Relaxed structures from a DFT study of P on Si's site at the Si core of the 90° Shockley partial in SiC (F-43m)

They can include metastable forms and reference structures, such as a clean host or a free molecule. Learned potentials proposed many of the starting structures, and made any amorphous part.

The defect in the dipole's cell (C288PSi287, charge +1), relaxed in r2SCAN:
576
Lattice="15.0888 -15.1411 0.0158 16.9147 15.1411 -0.0209 0 0 12.3218" pbc="T T T"
C 12.054 -10.413 0.009
Si 13.836 -9.778 0.009
C 8.443 -7.881 0.016
C 13.823 -7.88 0.006
Si 15.609 -7.254 0.006
C 15.645 -5.362 0.005
C 20.928 -5.383 0.006
Si 22.701 -4.787 0.022
Si 6.598 -4.698 0.01
Si 17.434 -4.735 0.003
C 22.753 -2.902 0.024
C 27.845 -2.917 0.007
C 6.523 -2.804 0.004
C 12.192 -2.819 0.002
C 17.539 -2.845 0.001
Si 2.872 -2.196 0.01
Si 14.038 -2.2 0.003
C 2.616 -0.308 0.032
C 14.295 -0.313 0.005
Si 0.809 0.322 0.003
Si 6.05 0.363 0.016
C 16.279 2.212 -0.001
C 27.268 2.158 0.005
C 11.073 2.292 0.005
Si 18.085 2.844 -0.005
Si 29.044 2.83 -0.007
Si 12.841 2.896 0.002
C 18.154 4.734 0.001
C 23.549 4.683 0.028
C 12.859 4.754 0.007
Si 25.352 5.33 0.004
Si 14.63 5.376 0.003
Si 19.952 5.355 0.005
C 9.341 7.238 -0.003
C 14.633 7.251 0.006
C 19.966 7.254 0.002
Si 11.105 7.852 0.02
Si 16.4 7.887 0
Si 21.756 7.887 0.006
C 11.082 9.713 0.047
C 16.362 9.774 -0.004
C 21.73 9.79 -0.004
Si 12.827 10.355 0.005
Si 18.126 10.409 -0.008
C 18.03 12.298 -0.015
Si 14.47 12.908 -0.018
P 10.898 0.509 0.143
Si 23.545 2.756 0.065
Si 24.523 -2.324 0.17
C 25.056 -0.5 0.606
Si 8.783 0.503 1.169
C 26.59 -0.494 1.316
C 9.406 -2.733 1.444
C 13.052 -12.934 1.546
Si 14.813 -12.294 1.55
C 14.738 -10.404 1.548
C 20.031 -10.368 1.53
Si 16.505 -9.771 1.547
C 11.13 -7.885 1.546
C 16.491 -7.884 1.545
C 21.777 -7.884 1.537
Si 12.93 -7.254 1.548
Si 18.262 -7.251 1.544
C 18.293 -5.369 1.544
C 7.549 -5.297 1.546
C 12.966 -5.348 1.547
Si 20.068 -4.754 1.545
Si 9.365 -4.669 1.506
Si 14.774 -4.731 1.546
C 20.15 -2.87 1.54
C 14.878 -2.836 1.548
Si 11.32 -2.162 1.517
Si 16.699 -2.205 1.54
C 22.172 -0.383 1.489
C 11.73 -0.256 1.542
C 16.935 -0.318 1.527
Si 18.764 0.312 1.499
Si 30.172 0.312 1.511
C 3.262 2.229 1.532
C 13.65 2.224 1.544
C 18.961 2.2 1.529
C 8.461 2.306 1.454
Si 20.797 2.805 1.534
Si 4.98 2.905 1.516
Si 15.434 2.855 1.542
Si 10.202 2.951 1.545
C 15.495 4.738 1.543
C 20.847 4.71 1.543
C 26.244 4.668 1.538
C 10.223 4.788 1.534
Si 6.695 5.402 1.507
Si 11.992 5.382 1.548
Si 17.278 5.37 1.541
C 17.29 7.26 1.541
C 22.667 7.253 1.549
Si 13.748 7.874 1.548
Si 19.071 7.892 1.54
C 13.713 9.749 1.548
C 19.04 9.788 1.536
Si 15.462 10.396 1.536
Si 20.819 10.43 1.535
C 15.37 12.28 1.523
Si 17.108 12.931 1.523
C 16.887 14.822 1.518
Si 11.131 -9.804 1.551
Si 23.546 -7.294 1.55
Si 7.544 -7.233 1.558
C 23.543 -5.448 1.559
Si 25.292 -4.838 1.625
C 3.825 -2.813 1.555
Si 21.926 -2.273 1.554
Si 26.965 -2.329 1.555
Si 5.607 -2.146 1.567
C 5.34 -0.257 1.611
Si 3.477 0.344 1.562
Si 13.515 0.343 1.553
Si 26.269 2.727 1.552
Si 22.655 5.328 1.567
C 11.989 7.241 1.556
C 25.263 -2.996 1.715
C 24.384 2.107 1.656
Si 23.921 0.232 1.869
C 9.103 -0.274 2.871
Si 8.595 -2.112 3.019
C 29.278 -0.336 3.01
Si 21.342 0.268 3.019
Si 27.401 0.265 2.963
Si 7.578 2.946 3.018
C 7.583 4.796 3.038
C 15.715 -12.925 3.088
Si 17.463 -12.285 3.092
C 12.051 -10.42 3.088
C 17.395 -10.402 3.086
Si 13.834 -9.781 3.087
Si 19.149 -9.76 3.08
C 8.442 -7.882 3.095
C 13.823 -7.884 3.086
C 19.132 -7.888 3.082
Si 15.608 -7.256 3.085
Si 20.895 -7.274 3.08
Si 10.236 -7.232 3.083
C 15.645 -5.364 3.085
C 20.904 -5.418 3.085
C 10.256 -5.299 3.069
Si 22.67 -4.847 3.092
Si 12.078 -4.7 3.082
Si 17.433 -4.736 3.083
Si 6.651 -4.64 3.093
C 22.676 -3.021 3.09
C 27.848 -2.903 3.102
C 12.158 -2.785 3.087
C 17.535 -2.847 3.081
C 6.648 -2.667 3.089
Si 2.865 -2.198 3.088
Si 14.025 -2.191 3.089
Si 19.327 -2.224 3.078
C 2.624 -0.307 3.086
C 14.28 -0.307 3.106
C 19.546 -0.336 3.057
Si 0.821 0.324 3.07
Si 16.104 0.326 3.084
Si 10.859 0.365 3.104
C 11.02 2.243 3.067
C 16.285 2.212 3.079
C 21.659 2.157 3.097
C 27.244 2.164 3.064
C 5.826 2.35 3.065
Si 18.09 2.842 3.074
Si 29.032 2.82 3.06
Si 12.797 2.862 3.083
C 12.848 4.737 3.085
C 18.159 4.736 3.078
C 23.546 4.682 3.128
Si 25.353 5.327 3.086
Si 9.343 5.399 3.076
Si 14.622 5.367 3.084
Si 19.958 5.359 3.082
C 9.34 7.248 3.081
C 14.629 7.245 3.085
C 19.977 7.265 3.08
Si 11.108 7.848 3.103
Si 16.397 7.884 3.081
Si 21.771 7.905 3.085
C 11.091 9.698 3.129
C 16.36 9.771 3.076
C 21.762 9.83 3.075
Si 12.827 10.359 3.094
Si 18.123 10.407 3.073
C 18.025 12.296 3.064
Si 14.465 12.917 3.055
Si 6.009 0.5 3.214
Si 23.534 2.757 3.185
Si 24.357 -2.349 3.267
C 23.844 -0.514 3.732
Si 8.106 0.512 4.243
C 22.304 -0.503 4.405
C 26.733 -0.38 4.548
C 8.443 2.319 4.547
C 13.038 -12.937 4.622
Si 14.808 -12.299 4.627
C 14.734 -10.407 4.628
C 20.031 -10.365 4.629
Si 11.15 -9.78 4.629
Si 16.503 -9.773 4.627
C 11.14 -7.87 4.622
C 16.488 -7.886 4.626
C 21.78 -7.883 4.62
Si 18.259 -7.255 4.623
Si 23.548 -7.285 4.638
Si 7.543 -7.233 4.636
Si 12.934 -7.245 4.623
C 18.287 -5.376 4.624
C 23.545 -5.431 4.644
C 7.549 -5.3 4.632
C 12.968 -5.343 4.619
Si 20.061 -4.768 4.623
Si 9.362 -4.665 4.622
Si 14.775 -4.728 4.624
C 20.135 -2.894 4.621
C 3.808 -2.831 4.622
C 14.881 -2.837 4.623
C 9.401 -2.731 4.616
Si 21.907 -2.33 4.612
Si 26.96 -2.272 4.632
Si 16.698 -2.204 4.621
Si 5.573 -2.146 4.628
C 16.932 -0.318 4.62
Si 3.417 0.336 4.645
Si 18.741 0.315 4.602
Si 30.152 0.31 4.57
C 3.255 2.229 4.62
C 13.638 2.223 4.623
C 18.948 2.205 4.617
Si 15.427 2.85 4.619
Si 20.777 2.819 4.621
Si 26.34 2.807 4.637
Si 4.978 2.91 4.619
Si 10.195 2.908 4.607
C 15.494 4.736 4.622
C 20.84 4.72 4.627
C 26.28 4.713 4.621
C 10.217 4.768 4.61
Si 22.648 5.34 4.649
Si 6.698 5.399 4.593
Si 11.986 5.374 4.629
Si 17.277 5.367 4.62
C 11.988 7.236 4.639
C 17.29 7.256 4.62
C 22.664 7.26 4.63
Si 13.749 7.869 4.628
Si 19.07 7.887 4.62
C 13.716 9.742 4.627
C 19.037 9.781 4.613
Si 15.462 10.398 4.615
Si 20.814 10.421 4.614
C 15.369 12.287 4.602
Si 17.109 12.932 4.601
C 16.889 14.825 4.583
Si 25.302 -4.826 4.684
C 25.278 -2.975 4.74
Si 11.29 -2.153 4.652
C 5.164 -0.282 4.679
C 11.574 -0.267 4.692
Si 13.437 0.344 4.65
C 24.558 2.142 4.741
Si 24.988 0.259 4.954
C 7.829 -0.285 5.951
Si 21.513 0.259 6.048
C 10.271 -5.325 6.15
Si 8.316 -2.14 6.091
C 19.63 -0.338 6.103
C 29.361 -0.339 6.126
Si 27.567 0.264 6.081
C 21.69 2.157 6.138
C 5.875 2.256 6.143
Si 7.586 2.934 6.101
C 7.581 4.788 6.127
Si 9.344 5.389 6.149
C 18.031 12.299 6.145
Si 14.47 12.909 6.143
C 15.709 -12.926 6.169
Si 17.457 -12.284 6.171
C 12.054 -10.412 6.17
C 17.395 -10.397 6.167
Si 13.836 -9.776 6.17
Si 19.148 -9.743 6.162
C 8.443 -7.88 6.177
C 13.822 -7.877 6.167
C 19.138 -7.87 6.163
Si 15.608 -7.253 6.167
Si 20.907 -7.256 6.161
Si 10.24 -7.24 6.164
C 15.643 -5.36 6.166
C 20.928 -5.383 6.166
Si 22.701 -4.788 6.183
Si 6.599 -4.696 6.171
Si 12.087 -4.712 6.162
Si 17.432 -4.734 6.164
C 22.754 -2.903 6.185
C 27.845 -2.917 6.168
C 6.524 -2.804 6.165
C 12.19 -2.818 6.162
C 17.536 -2.844 6.162
Si 2.873 -2.196 6.171
Si 14.031 -2.196 6.165
Si 19.337 -2.221 6.153
C 2.616 -0.308 6.192
C 14.289 -0.312 6.166
Si 0.809 0.322 6.164
Si 16.092 0.325 6.153
Si 6.049 0.362 6.175
C 16.278 2.212 6.16
C 27.268 2.159 6.166
C 11.074 2.346 6.157
Si 18.082 2.844 6.156
Si 23.545 2.756 6.226
Si 29.044 2.831 6.154
Si 12.827 2.902 6.163
C 18.154 4.734 6.162
C 23.549 4.683 6.189
C 12.868 4.765 6.168
Si 25.352 5.331 6.165
Si 14.632 5.381 6.164
Si 19.951 5.355 6.166
C 9.341 7.241 6.159
C 14.637 7.256 6.167
C 19.967 7.254 6.163
Si 11.105 7.853 6.181
Si 16.402 7.89 6.161
Si 21.756 7.887 6.167
C 11.082 9.714 6.208
C 16.363 9.775 6.156
C 21.731 9.79 6.157
Si 12.828 10.356 6.166
Si 18.127 10.41 6.153
Si 24.524 -2.324 6.331
Si 10.913 0.504 6.305
C 25.056 -0.5 6.767
Si 8.811 0.504 7.322
C 26.59 -0.493 7.477
C 9.408 -2.73 7.608
C 22.171 -0.383 7.65
C 8.449 2.317 7.625
C 13.053 -12.934 7.707
Si 14.814 -12.294 7.71
C 14.738 -10.404 7.709
C 20.032 -10.368 7.691
Si 11.131 -9.803 7.712
Si 16.506 -9.771 7.707
C 11.13 -7.883 7.707
C 16.491 -7.883 7.706
C 21.777 -7.884 7.699
Si 12.929 -7.25 7.709
Si 18.262 -7.251 7.704
Si 23.547 -7.295 7.712
Si 7.544 -7.232 7.719
C 18.292 -5.369 7.704
C 23.544 -5.449 7.721
C 7.549 -5.296 7.707
C 12.963 -5.344 7.71
Si 20.068 -4.754 7.706
Si 9.365 -4.663 7.668
Si 14.771 -4.728 7.708
C 20.149 -2.87 7.7
C 3.825 -2.813 7.715
C 14.875 -2.833 7.711
Si 21.925 -2.273 7.714
Si 26.965 -2.329 7.716
Si 16.696 -2.204 7.701
Si 5.608 -2.146 7.727
Si 11.332 -2.15 7.689
C 16.931 -0.317 7.689
Si 3.479 0.344 7.723
Si 13.5 0.332 7.722
Si 18.761 0.312 7.66
Si 30.173 0.313 7.672
C 3.261 2.229 7.693
C 13.648 2.221 7.704
C 18.96 2.2 7.69
Si 26.27 2.727 7.712
Si 20.797 2.805 7.694
Si 4.981 2.904 7.675
Si 10.198 2.949 7.685
Si 15.428 2.853 7.702
C 15.496 4.737 7.704
C 20.847 4.71 7.704
C 26.244 4.668 7.699
C 10.221 4.794 7.701
Si 22.655 5.329 7.728
Si 6.696 5.402 7.667
Si 11.991 5.383 7.706
Si 17.277 5.37 7.702
C 11.99 7.243 7.718
C 17.291 7.26 7.702
C 22.667 7.253 7.71
Si 13.749 7.875 7.708
Si 19.071 7.892 7.701
C 13.714 9.75 7.709
C 19.04 9.788 7.696
Si 15.463 10.396 7.697
Si 20.82 10.43 7.695
C 15.371 12.281 7.684
Si 17.109 12.931 7.684
C 16.888 14.822 7.679
Si 25.292 -4.838 7.787
C 5.34 -0.258 7.771
C 11.755 -0.297 7.764
C 24.384 2.108 7.817
C 25.264 -2.996 7.876
Si 23.92 0.232 8.03
C 9.089 -0.279 9.053
Si 27.401 0.265 9.124
C 15.715 -12.925 9.249
C 12.051 -10.42 9.249
C 17.396 -10.402 9.247
Si 13.834 -9.781 9.248
Si 19.149 -9.76 9.241
C 13.823 -7.884 9.246
C 19.132 -7.889 9.243
Si 15.608 -7.256 9.246
Si 20.895 -7.274 9.241
Si 10.236 -7.232 9.244
C 15.645 -5.364 9.245
C 20.904 -5.418 9.246
C 10.256 -5.3 9.231
Si 17.433 -4.736 9.244
C 17.535 -2.848 9.241
Si 2.865 -2.198 9.248
Si 19.327 -2.224 9.238
Si 8.593 -2.109 9.179
C 2.626 -0.307 9.248
C 19.546 -0.336 9.217
C 29.278 -0.336 9.171
Si 0.822 0.324 9.231
Si 16.106 0.326 9.249
Si 21.342 0.268 9.179
C 11.016 2.237 9.224
C 16.285 2.213 9.24
C 27.244 2.164 9.225
C 5.822 2.35 9.228
Si 18.09 2.842 9.234
Si 29.033 2.82 9.221
Si 7.574 2.948 9.17
Si 12.793 2.859 9.235
C 12.847 4.735 9.245
C 18.159 4.736 9.24
C 7.581 4.799 9.203
Si 25.352 5.327 9.247
Si 9.343 5.396 9.236
Si 14.621 5.366 9.242
Si 19.958 5.358 9.243
C 9.34 7.247 9.247
C 14.629 7.244 9.246
C 19.977 7.264 9.241
Si 16.397 7.884 9.241
Si 21.771 7.904 9.245
C 16.359 9.77 9.237
C 21.762 9.829 9.236
Si 18.123 10.407 9.234
C 18.025 12.296 9.225
Si 14.465 12.917 9.216
Si 17.464 -12.286 9.252
C 8.442 -7.883 9.256
Si 22.67 -4.847 9.253
Si 12.077 -4.7 9.251
Si 6.65 -4.64 9.253
C 22.676 -3.021 9.25
C 27.848 -2.904 9.263
C 12.157 -2.789 9.267
C 6.646 -2.669 9.251
Si 14.023 -2.19 9.255
C 14.287 -0.306 9.279
Si 10.848 0.357 9.255
C 21.659 2.156 9.257
Si 23.534 2.757 9.346
C 23.546 4.682 9.289
Si 11.108 7.847 9.263
C 11.091 9.697 9.291
Si 12.827 10.359 9.255
Si 24.357 -2.349 9.428
Si 6.008 0.5 9.373
C 23.844 -0.514 9.893
Si 8.098 0.51 10.403
C 22.304 -0.503 10.566
C 26.733 -0.381 10.708
Si 30.152 0.31 10.731
C 8.437 2.316 10.708
Si 10.184 2.896 10.749
C 16.889 14.825 10.744
C 13.038 -12.938 10.783
Si 14.808 -12.3 10.788
C 14.734 -10.408 10.789
C 20.03 -10.364 10.791
Si 11.15 -9.781 10.79
Si 16.503 -9.774 10.787
C 11.14 -7.872 10.783
C 16.489 -7.887 10.787
C 21.779 -7.882 10.782
Si 18.259 -7.255 10.783
Si 23.547 -7.284 10.799
Si 7.543 -7.235 10.797
Si 12.935 -7.248 10.785
C 18.287 -5.376 10.785
C 23.545 -5.431 10.806
C 7.548 -5.301 10.793
C 12.971 -5.348 10.783
Si 20.061 -4.768 10.784
Si 25.301 -4.827 10.845
Si 9.361 -4.671 10.782
Si 14.776 -4.731 10.785
C 20.136 -2.894 10.782
C 3.807 -2.832 10.783
C 14.885 -2.84 10.786
C 9.396 -2.737 10.78
Si 21.908 -2.33 10.772
Si 26.959 -2.272 10.793
Si 11.277 -2.165 10.824
Si 16.701 -2.205 10.782
Si 5.572 -2.148 10.787
C 5.168 -0.284 10.844
C 16.939 -0.319 10.782
Si 3.418 0.335 10.808
Si 18.745 0.315 10.764
Si 13.454 0.353 10.816
C 3.255 2.228 10.783
C 13.637 2.225 10.783
C 18.949 2.205 10.778
Si 20.778 2.819 10.782
Si 26.34 2.807 10.798
Si 4.976 2.91 10.779
Si 15.431 2.852 10.778
C 15.492 4.735 10.783
C 20.84 4.72 10.788
C 26.279 4.712 10.782
C 10.22 4.754 10.779
Si 22.648 5.34 10.81
Si 6.697 5.401 10.753
Si 11.985 5.37 10.786
Si 17.277 5.367 10.78
C 11.987 7.232 10.8
C 17.289 7.256 10.781
C 22.664 7.259 10.791
Si 13.748 7.867 10.787
Si 19.07 7.887 10.781
C 13.716 9.74 10.789
C 19.036 9.78 10.774
Si 15.462 10.397 10.776
Si 20.813 10.42 10.774
C 15.369 12.286 10.763
Si 17.109 12.932 10.762
C 25.278 -2.976 10.901
C 11.546 -0.243 10.908
C 24.558 2.142 10.902
Si 24.988 0.258 11.115
C 7.846 -0.284 12.121
Si 21.515 0.259 12.209
Si 27.567 0.263 12.242
C 15.709 -12.926 12.331
Si 17.457 -12.284 12.332
C 17.395 -10.397 12.329
Si 19.146 -9.742 12.323
C 19.137 -7.87 12.324
Si 20.906 -7.255 12.322
Si 10.241 -7.243 12.324
C 10.271 -5.328 12.31
Si 12.089 -4.72 12.323
Si 19.339 -2.221 12.314
Si 8.313 -2.149 12.251
C 19.634 -0.339 12.264
C 29.361 -0.339 12.286
Si 16.102 0.325 12.314
C 21.691 2.157 12.299
C 5.877 2.256 12.305
Si 7.585 2.937 12.255
C 7.58 4.787 12.289
Si 9.342 5.387 12.309
